DFT results

We ran HSE06-D3(BJ)//r2SCAN+rVV10 on the reaction Zr* + 4 F* + C2H6(g) → ZrF3(C2H5)(g) + HF(g) at the added Zr atom (originally bonded to 6 F) on β-ZrF4(100) with one ZrF4 adunit (periodic surface cell, 1.54 nm² in area) (remark: r2SCAN+rVV10 missed its lab check on which materials etch) and found that its ΔE_rxn per atom removed (overall reaction) is 3.96 eV.
When the reaction Ni* + 2 Cl* + PMe3(g) → NiCl2(PMe3)(g) at the added Ni atom (originally bonded to 4 Cl) on NiCl2(10-14) with one added NiCl2 unit (1.44 nm² cell) is calculated with ωB97M-V//r2SCAN+rVV10 (remark: not checked against measurements; a structure isn't fully relaxed; another spin state is close in energy), the ΔE_rxn per atom removed (overall reaction) is 0.16 eV.
When the reaction Zn* + 2 Cl* + C2H6(g) → Zn vacancy + ZnCl(C2H5)(g) + HCl(g) at a top Zn atom (originally bonded to 4 Cl) on (100) facet of δ-ZnCl2 (periodic surface cell, 1.82 nm² in area) is calculated with HSE06-D3(BJ)//r2SCAN+rVV10 (remark: r2SCAN+rVV10 missed its lab check on which materials etch), the ΔE_rxn per atom removed (overall reaction) is 4.08 eV.
When the reaction Al* + 3 F* + 3 Hhfac(g) → Al vacancy + Al(hfac)3(g) + 3 HF(g) at a top Al atom (originally bonded to 3 O and 3 F) on F-terminated α-Al2O3(0001) (15.3 F/nm²) (periodic surface cell, 1.37 nm² in area) is calculated with rev-vdW-DF2//r2SCAN+rVV10 (remark: r2SCAN+rVV10 missed its lab check on which materials etch), the ΔE_rxn per atom removed (overall reaction) is 2.79 eV.